formula & symmetry & case & method & mean distance to the nearest neighbour [Å] & mean distance from the Sc site to its 6 nearest neighbours [Å] \\
\hline
Al2GaScO6 & #8 & cell parameters taken from GdGaAl2O6 & DFT-PBEsol & 1.861 & 2.153 \\